* P6$_{3}$/mmc Ti$_{3}$Al(20$\bar{2}$1) contact to Fm$\bar{3}$m Li$_{3}$Sb(110): r2SCAN+rVV10 with HSE06 band edges (remark: this method failed a lab check: a barrier's change between two metals on one substrate) Schottky barrier height for electrons 0.225 eV, Schottky barrier height for holes 0.804 eV
* P4$_{2}$/mnm MoO$_{2}$(100) contact to I$\bar{4}$2d AgInTe$_{2}$(110): r2SCAN+rVV10 with HSE06 band edges (remark: this method failed a lab check: a barrier's change between two metals on one substrate) Schottky barrier height for electrons 0.878 eV, Schottky barrier height for holes -0.0808 eV
* P$\bar{6}$m2 WN(0001) contact to Fm$\bar{3}$m BaTe(100): r2SCAN+rVV10 with HSE06 band edges (remark: this method failed a lab check: a barrier's change between two metals on one substrate) Schottky barrier height for electrons 0.0770 eV, Schottky barrier height for holes 1.97 eV
* Pmmn Cu$_{3}$Sn(100) contact to P3$_{1}$21 Te(10$\bar{1}$0): r2SCAN+rVV10 with HSE06 band edges (remark: this method failed a lab check: a barrier's change between two metals on one substrate) Schottky barrier height for electrons 0.281 eV, Schottky barrier height for holes 0.130 eV
* P$\bar{3}$m1 TiTe$_{2}$(0001) contact to R3m ZrCl$_{2}$(0001): r2SCAN+rVV10 with HSE06 band edges (remark: this method failed a lab check: a barrier's change between two metals on one substrate) Schottky barrier height for electrons 1.17 eV, Schottky barrier height for holes 0.195 eV
* R32 Ni$_{3}$S$_{2}$(10$\bar{1}$1) contact to F$\bar{4}$3m BN(100): r2SCAN+rVV10 with HSE06 band edges (remark: this method failed a lab check: a barrier's change between two metals on one substrate) Schottky barrier height for electrons 4.35 eV, Schottky barrier height for holes 1.44 eV
* P4/nmm ZrSiS(001) contact to Imma Zn$_{2}$SnO$_{4}$(100) [spinel (110)]: r2SCAN+rVV10 with HSE06 band edges (remark: this method failed a lab check: a barrier's change between two metals on one substrate) Schottky barrier height for electrons 0.439 eV, Schottky barrier height for holes 2.38 eV
* SrSnO$_{3}$(001)–Sn(100) interface: r2SCAN+rVV10 with HSE06 band edges Schottky barrier height for electrons 0.418 eV
* Fm-3m Co2MnSi(110) on Pnma CaZrO3(100): r2SCAN+rVV10 with HSE06 band edges (remark: this method failed a lab check: a barrier's change between two metals on one substrate) Schottky barrier height for electrons 1.79 eV, Schottky barrier height for holes 3.85 eV
* Ni(111) on HfO2(001) (tetragonal zirconia structure): r2SCAN+rVV10 with HSE06 band edges Schottky barrier height for electrons 2.00 eV [experiment: Ni on HfO2: Schottky barrier for electrons 3.4 eV (ALD film on (100) Si, internal photoemission)]
* a-BeCaO$_{2}$/GaN heterojunction: r2SCAN with hybrid band edges (remark: a learned potential made the glass; this method failed a lab check: barrier for electrons) electron barrier height 1.31 eV
* Co(0001)/monolayer WSi$_{2}$N$_{4}$: r2SCAN+rVV10 with HSE06 band edges (remark: this method failed a lab check: a barrier's change between two contacts, against spectra) Schottky barrier height for electrons 1.00 eV, Schottky barrier height for holes 1.69 eV
* Fm-3m Au(110) on C2/c LiTa3O8(110): r2SCAN+rVV10 with HSE06 band edges (remark: this method failed a lab check: a barrier's change between two metals on one substrate) Schottky barrier height for electrons 0.981 eV, Schottky barrier height for holes 3.92 eV
* Fm-3m Pd(111) on P-1 In4Sn3O12(001): r2SCAN+rVV10 with HSE06 band edges (remark: this method failed a lab check: a barrier's change between two metals on one substrate) Schottky barrier height for electrons 0.302 eV, Schottky barrier height for holes 2.48 eV
* Fddd TiGe$_{2}$(010) contact to Fm$\bar{3}$m SrO(100): r2SCAN+rVV10 with HSE06 band edges (remark: this method failed a lab check: a barrier's change between two metals on one substrate) Schottky barrier height for electrons 2.57 eV, Schottky barrier height for holes 2.21 eV
* Fm$\bar{3}$m ScS(100) contact to Fm$\bar{3}$m Li$_{3}$Sb(100): r2SCAN+rVV10 with HSE06 band edges (remark: this method failed a lab check: a barrier's change between two metals on one substrate) Schottky barrier height for electrons 0.713 eV, Schottky barrier height for holes 0.315 eV